Simulation summary

low-density non-crystalline InGaZnO₄ (mass density 4.75 g/cm³), Ga atom (neighbours O at 1.83, 1.85 and 1.92 Å; H at 1.61 Å; nearest metal In at 2.90 Å; 1.61 Å from the defect) at interstitial H (charge -1; as H on metal; nearest metals Ga at 1.6 Å, In at 2.2 Å, Zn at 3.5 Å, Zn at 3.8 Å and In at 4.0 Å) by r²SCAN (remark: such values missed their lab check; a learned potential made the glass; usually not the lowest form at this charge) => ⁷¹Ga quadrupole coupling constant (C_Q) 13.7 MHz, quadrupole asymmetry parameter η 0.74
a-Ga₂O₃, Ga atom (bonded to 4 O and 2 H; to 5 O without the defect; 1.65 Å from the defect) at an O vacancy holding two H (charge 0; as two H on metals; the missing O was bonded to 3 Ga; nearest metals Ga at 1.7 Å, Ga at 1.9 Å, Ga at 2.1 Å, Ga at 2.9 Å and Ga at 3.2 Å) by HSE06 on r2SCAN geometries (remark: such values missed their lab check; a learned potential made the glass) => ⁷¹Ga quadrupole coupling constant (C_Q) 17.4 MHz